DFT results

| crystal | symmetry | case | functional | remark | result | measured |
|---|---|---|---|---|---|---|
| Lu2Sn2O7 | Fd-3m | - | r2SCAN | - | total magnetic moment per atom 0.00 μ_B/atom | - |
| Al₂Ge₃O₉ | Cm | - | HSE06 | - | calculated bandgap energy 4.33 eV | - |
| ZnC₂ | P4₂/mnm | - | r2SCAN | - | ΔEf 0.86 eV/atom | - |
| V₄P₇ | P4̄2m | - | r2SCAN | the magnetic order is undecided | total magnetic moment per atom 0.00 μ_B/atom | - |
| Na₃LaN | P4/nmm | - | r2SCAN | - | bulk modulus B 17 GPa | - |
| vaterite-type YBO₃ | C2/c | temperature: 300, mass of: Y, mass: 27.0 | Boltzmann equation in the hybrid HSE06, with Y's mass set to 27 | - | proportion of lattice thermal conductivity due to interband phonon tunnelling at 300 K (Boltzmann transport, HSE06, modified mass for one element) 8.00 %; four-phonon scattering fraction for heat-carrying phonons at 300 K (BTE, HSE06, one element's mass changed) 5.0 %; phonon mean free path at 50% cumulative lattice thermal conductivity at 300 K (BTE, HSE06, one element's mass changed) 46.4 nm; κ_lat(300 K) along the a axis from the BTE with HSE06 force constants and mass substitution on one element 8.64 W/(m K); lattice thermal conductivity along the b axis at 300 K from the Boltzmann transport equation in HSE06 with the atomic mass of one element changed 8.03 W/(m K); κ_lat,c (300 K, BTE, HSE06, mass substitution on one element) 10.31 W/(m K) | - |
| Na4Ba3Ge2N6 | C2/m | (001) surface | r2SCAN | may be polar | surface energy σ 0.64 J/m^2 | - |
| TaO₂F | P3₁21 | - | r2SCAN | - | density 6.43 g/cm^3; decomposition energy (negative if stable) -39 meV atom⁻¹; E_coh per atom 6.87 eV/atom | - |
| SnSb₂Se | R3m | - | HSE06+D3 | - | total magnetic moment per atom 0.00 μ_B/atom | - |
| Sc₄Se₃S₂ | R3̄m | - | r²SCAN+rVV10 | - | total magnetic moment per atom 0.00 μ_B/atom | - |
| In16O17 | Cm | - | r2SCAN | - | bulk modulus B 90 GPa | - |
| HgZnSnTe₄ | I4̄ | temperature: 600, bands: hse06, carriers: electrons, doping: 19 | perturbation theory (r²SCAN) | - | high-frequency dielectric constant ε∞ used in the AMSET calculation 10.4 | - |
| Cs₄Pt₃S₅ | R3̄c | - | HSE06 | - | calculated smallest direct gap 2.82 eV | - |
| ZnGa₂SiN₄ | Pmn2₁ | - | r2SCAN | - | density 5.54 g/cm^3; decomposition energy (negative if stable) 1 meV atom⁻¹; E_coh per atom 4.66 eV/atom | - |
| HgBeTe₂ | I4̄2d | - | r²SCAN+rVV10 | - | density 6.94 g/cm^3; decomposition energy (negative if stable) 13 meV atom⁻¹; E_coh per atom 2.69 eV/atom | - |
| MgNbN2 | I41/amd | - | r2SCAN | - | 633 nm reflectivity contrast between light polarizations 14 points; avg. imaginary dielectric constant from band-to-band transitions (800–2500 nm) 3.8; spectrally averaged (700–1350 nm) volume-normalised absorption of a small nanosphere in water 6.1 μm² per μm³; spectrally averaged (400–700 nm) volume-normalised absorption of a small nanosphere in water 25.7 μm² per μm³ | - |
| CoMoTe₄ | P6₃/mmc | - | r²SCAN+rVV10 | - | total magnetic moment per atom 0.00 μ_B/atom | - |
| VO₂(B) | - | (010)-oriented surface | r2SCAN | - | work function 4.97 eV | VO2 (P21/c): work function = 4.81 eV |
| Sr₂AlGeO₆ | Fm3̄m | - | G0W0@r²SCAN | - | Fermi-level band narrowing in r2SCAN-based single-shot GW 11 %; width of the occupied bands in r²SCAN-based single-shot GW 7.63 eV; G_0W_0(r²SCAN) QP spectral weight Z at the Fermi energy 0.48 | - |
| MoO2F | Imma | - | r²SCAN, for the best-conducting or the mean polarisation | - | energy of the first plasmon for the polarisation of highest conductivity or averaged over polarisations 2.23 eV | - |
| LaAlTiSnO6 | R3 | - | r²SCANh | - | high-frequency dielectric constant 5.36; lowest zone-centre optical mode frequency 79 cm-1; highest zone-centre phonon wavenumber with the longitudinal-optical (LO) correction 812 cm-1 | - |
| As₂Se₃ | C2/m | - | DD-r²SCANH with spin-orbit coupling | - | DD-r²SCANH Eg(min. direct) − Eg(fundamental) 0.03 eV | - |
| La₃Sc₂Al₃O₁₂ | Ia3̄d | temperature: 200 | r2SCAN | - | proportion of heat-carrying phonon scattering due to four-phonon interactions in an r2SCAN BTE calculation at 200 K 2.0 % | - |
| BaSiO₃ | P6₃/mmc | temperature: 300 | r2SCAN | - | lattice thermal conductivity κL in the c direction at 300 K from the phonon BTE with the r2SCAN functional 45.67 W/(m K) | - |